Within DFT-LDA, a bilayer of H-MoSeTe (Se-Mo-Te from the bottom) on H-MoSeTe (Te-Mo-Se from the bottom) sliding from AbA BcB to AbA CaC stacking (sites labeled bottom to top, uppercase for anions and lowercase for cations) (remark: not checked against measurements; the LDA lacks long-range dispersion) is found to have an interlayer BE of 14.73 meV/Å².

Within r2SCAN on HSE06 geometries, Os on Zr's site in monoclinic ZrO2 (P21/c) (charge +3, spin 1/2, about C1 symmetry) is found to have a summed spin population Σρ(O) of 0.36 electrons, a summed spin population Σρ(Os) of 0.62 electrons and a summed spin population Σρ(Zr) of 0.02 electrons.

Within r2SCAN+rVV10, polar orthorhombic (Pca21) HfO$_2$ with Y on 12.5% of the cation sites and compensating vacancies on 3.12% of the O sites (Hf$_{28}$Y$_4$O$_{62}$ SQS supercell, one configuration, matched to the polar phase's (001) plane at -2% biaxial strain, own lowest-energy orientation) (remark: not checked against measurements) is found to have a pseudocubic lattice parameter, shortest axis of 4.956 Å, an intermediate edge length of the pseudocubic cell of 5.139 Å and a longest pseudocubic axis of 5.282 Å.

Within transition-state theory on r2SCAN+rVV10, a single Ir adatom on Al(111) under 1.5% of biaxial compression (remark: not checked against measurements; the prefactor is assumed, and may be tenfold off) is found to have a surface exchange rate per path for the adatom at 25 °C of 870 s⁻¹, a surface exchange rate per path for the adatom at 100 °C of 100000 s⁻¹, a surface exchange rate per path for the adatom at 250 °C of 2.6e+07 s⁻¹ and a surface exchange rate per path for the adatom at 400 °C of 6.1e+08 s⁻¹.

the reaction MoI4* + SiI3* → MoI3* + SiI4* on Si-terminated hexagonal MoSi2(10-11) was studied in harmonic transition-state theory on r2SCAN+rVV10//rev-vdW-DF2 (remark: the same calculation in rev-vdW-DF2 missed its lab check on barriers; the surface itself rearranges; an adsorbate has partly split), where its log10(k$_f$/s⁻¹) at 200 °C, per site at unit coverages equals -9.3, its log10(k$_f$/s⁻¹) at 300 °C, per site at unit coverages equals -5.4 and its log10(k$_f$/s⁻¹) at 400 °C, per site at unit coverages equals -2.7.

Within rev-vdW-DF2, an ordered monolayer of the amine C18H39N (R-NH2 → RNH2*, R = octadecyl) on clean MgO(100) surface (3.25 molecules/nm², 2 per cell) is found to have a gauche defect count of the molecular tails of 0 per cell, a mean number of adsorbate–substrate bonds of 1 per molecule and an average adsorbate–substrate bond length d(N–Mg) of 2.25 Å.

Within HSE06 hybrid DFT, interstitial O in Ga3AlP4 (P-43m) (an ordered alloy) (remark: a charge may not be stable; a lower state may be missing; this method missed its lab check) is found to have a most positive thermodynamically stable charge state of 0.00 e and a lowest stable net charge of -2 e.

The reaction H* → H(g) (desorption of a radical) at a surface As adatom on otherwise clean InAs(111)B-2×2 (next to an unterminated As atom, 1.92 nm² supercell) was studied in rev-vdW-DF2//r2SCAN+rVV10 (remark: not checked against measurements; includes a rearrangement of the surface; the surface rearranged as it relaxed), where its desorption energy, ΔE$_{des}$ equals 1.40 eV.

the dissociation of adsorbed SiH$_4$ into adsorbed SiH$_3$ and H on F-precovered Ru(0001) (11.8 F atoms per nm²) (surface cell area 1.02 nm²) was studied in harmonic transition-state theory on rev-vdW-DF2 (remark: this method missed its lab check on clean surfaces' barriers; the barrier may be too high, as the path starts above the reactants' lowest state; the layer rearranges into a higher form than its reference, and a lower one may exist; a lower path, on which other bonds change too, may exist; the barrier may be too low, as DFT didn't follow the whole path), where its log₁₀ of the forward rate constant k$_f$ (s⁻¹) at 200 °C equals 3.0, its log₁₀ of the forward rate constant k$_f$ (s⁻¹) at 300 °C equals 4.8 and its log₁₀ of the forward rate constant k$_f$ (s⁻¹) at 400 °C equals 6.1.

Within r2SCAN+rVV10, aluminum and tantalum co-doped tetragonal-phase HfO$_2$ (P42/nmc), at 6.25% and 6.25% of cation sites, respectively (Hf$_{28}$Al$_2$Ta$_2$O$_{64}$ SQS supercell, one configuration, matched to the polar phase's (001) plane at -2% biaxial strain, own lowest-energy orientation) (remark: the tetragonal cell is distorted, and is tetragonal only on average) is found to have a Q$_{Bader}$(Hf), mean of 2.73 e.

Within GGA-PBEsol, the band of the bend of OH bonded to Ga (2 modes per cell) at the reacting site before the step O-H* + O-SiH2(NHtBu)* → (O)2SiH2* + tBuNH2 (earlier: SiH2(NHtBu)2 binds at O-H and loses NHtBu as tBuNH2) on amorphous InGaZnO4 with 6.9 OH per nm² (1.2 nm² cell) (remark: not checked against measurements; one small patch, and a learned potential made the glass) is found to have an I$_{IR}$ per cell (E ⊥ surface) of 1.7 km/mol.

The Ti$_{\mathrm{Hf}}$-Zr$_{\mathrm{Hf}}$ associate in m-hafnium oxide (charge +1, spin 1/2, about C1 symmetry, nucleus: Hf with 7 O at 2.03 to 2.27 Å, 2.27 Å from the atom with the most spin) was studied in r2SCAN on HSE06 geometries (remark: hardly checked against measurements for such a metal; the isotropic part lacks core polarization), where its Hf-177 isotropic HFCC equals -12.5 MHz and its axial part (A∥ − A$_{iso}$)/2 of the ¹⁷⁷Hf hyperfine tensor equals -0.55 MHz.

SiHCl3 adsorbed on fluorinated bixbyite Y2O3(111), with 3.1 bridging F per nm² (coverage 0.52 per nm², reacted: split into SiHCl2 (on O and Y) and Cl (on Y), 1 Si-Cl bond opened) was studied in rev-vdW-DF2//r2SCAN+rVV10 (remark: not checked against measurements; other products may be lower), where its reactive adsorption energy relative to the gas-phase molecule (negative = exothermic) equals -2.82 eV.

The reaction O-Ta(OEt)4* + H2O → O-Ta(OH)(OEt)3* + EtOH (co-reactant's ligand exchange; following O-H* + Ta(OEt)5 → O-Ta(OEt)4* + EtOH; the grafted Ta is bonded to one O and one OH of the surface) on hydroxylated α-cristobalite SiO$_2$(101) (single silanols, 4.9 OH/nm²) (1.63 nm² supercell) was studied in HSE06-D3(BJ)//r2SCAN+rVV10 with a ωB97M-V cluster correction (remark: not checked against measurements), where its adsorption energy E$_{ads}$ of the reactant (negative = exothermic) equals -0.80 eV, its reaction energy after byproduct desorption, relative to the separated reactants equals 0.65 eV, its energy of reaction with all products still adsorbed, relative to the isolated reactants equals -0.54 eV and its ΔE$_{des}$ (gaseous product) equals 1.19 eV.

A Zn atom (bonded to 4 O; 3.25 Å from the defect) at an O vacancy with one H 3.3 Å away (charge -1; as H on metal; the missing O was bonded to 2 Ga and 1 Zn; the metals nearest to the vacant site are Ga at 1.6 Å, In at 2.0 Å, Ga at 2.2 Å, Zn at 3.3 Å and In at 3.7 Å) in amorphous In-Ga-Zn-O (In:Ga:Zn = 10:1:1) was studied in r2SCAN meta-GGA (remark: not checked against measurements; a learned potential made the glass; it may ionize in a larger cell; metals trap two of the electrons, and in HSE06 such forms are almost never as stable as charge +1; includes a lasting rearrangement of the glass; without the cell's charged background, about 0.2 eV higher per unit of positive charge; with the core hole its sign may differ), where its Zn 1s XPS binding energy shift (initial-state approximation) referenced to the mean of all Zn sites in the defect-free film equals 0.25 eV and its initial-state ΔBE(Zn 1s) vs. the same atom without the defect equals -0.15 eV.

Within HSE06 hybrid DFT, a Ga dangling bond (backed by three As) with added Cl near the interface of HfO2 on GaAs(110) (0.9 Å into the GaAs from interface 2, the lower (110) face of GaAs against HfO2) (remark: one site in one model; the passivant also bonds to other atoms) is found to have a total spin magnetisation in charge state 0 of 0.00 μ_B, a minimum bond length at the Cl atom (Cl–Ga bond), charge state 0 of 2.248 Å and a Q(Cl) from IAO analysis, charge state 0 of -0.28 e.

gaseous SiMe3(NEtMe) (name: (ethylmethylamino)trimethylsilane) was studied in binary-encounter-Bethe (BEB) theory on G0W0 levels//ωB97X-D3(BJ) (remark: not checked against measurements), where its 70 eV total electron ionisation (EI) cross-section equals 24.7 Å², its 100 eV total electron ionisation (EI) cross-section equals 23.8 Å², its 200 eV total electron ionisation (EI) cross-section equals 18.6 Å², its 500 eV total electron ionisation (EI) cross-section equals 10.7 Å² and its 1000 eV total electron ionisation (EI) cross-section equals 6.46 Å².

Within HSE06 on r2SCAN geometries, an In atom (bonded to 5 O; 3.36 Å from the defect) at an O vacancy (charge +2; the missing O was bonded to 2 In and 2 Zn; nearest metals Zn at 2.2 Å, In at 2.5 Å, In at 2.6 Å, Zn at 2.7 Å and Zn at 3.1 Å) in amorphous InZnO_x (In/Zn = 1/2) (remark: such values missed their lab check, which had only other elements; a learned potential made the glass) is found to have a ¹¹⁵In quadrupolar coupling constant C_Q of -148 MHz.

An O atom (bonded to 4 In; to 3 In without the defect; 2.64 Å from the defect) at interstitial H (charge -1; as H on metal; nearest metals In at 2.0 Å, In at 2.1 Å, In at 2.4 Å, In at 2.8 Å and In at 3.3 Å) in amorphous In2O3 was studied in HSE06 on r2SCAN geometries (remark: such values missed their lab check; a learned potential made the glass; usually not the lowest form at this charge; the sign means little, as η is near 1), where its C_Q (e²qQ/h) of ¹⁷O equals -3.26 MHz.

Within PW6B95-D3(BJ)//ωB97X-D3(BJ), an intermediate of the gas-phase ligand exchange Ni(CH2CHCH2)Cp + Ga(CH3)3 → Ni(CH3)Cp + Ga(CH2CHCH2)(CH3)2 (S = 0, new bonds formed and old bonds not yet broken) (remark: not checked against measurements) is found to have a H(298 K) − ΣH(free reactants, 298 K) of 34.1 kJ mol⁻¹.

Within HSE06 hybrid DFT, Ca on Si's site in zinc-blende GeSi (F-43m) (remark: a charge may not be stable; unreliable, as a larger cell changes the relaxation energy greatly) is found to have a Franck–Condon shift for hole capture at charge -2 of 0.25 eV and a mean phonon energy ħω for hole capture at q = -2 of 18 meV.

Within rev-vdW-DF2, the reaction Mo(CH2CHCH2)Cp(CO)2* → Mo(CH2CHCH2)Cp(CO)* + CO* on Mo(321) precovered with 10.8 H per nm² (1.67 nm² cell) (remark: this method missed its lab check on clean surfaces' barriers; the saddle has no imaginary mode on a rigid slab) is found to have an E$_{TS}$ relative to the gas-phase reactant of -2.73 eV and a transition-state energy relative to that on the clean surface, both referenced to the gas phase of 2.46 eV.

the reactant complex of the gas-phase abstraction Rh(EtCp)(chd) + H → Rh(cyclo[CH2CHCHCHCHCH])(EtCp) + H2 (doublet; chd: 1,3-cyclohexadiene) was studied in ωB97M-V//ωB97X-D3(BJ) (remark: not checked against measurements), where its H(298 K) − ΣH(free reactants, 298 K) equals -116.3 kJ mol⁻¹.

wurtzite AlN with In on 4.17% of the cation sites and La on 4.17% of the cation sites (stress-free, one quasi-random Al44In2La2N48 cell, lowest unconstrained path found for polarization reversal in 48 formula units) was studied in r2SCAN meta-GGA (remark: not checked against measurements), where its polarization switching barrier equals 75.9 meV per formula unit.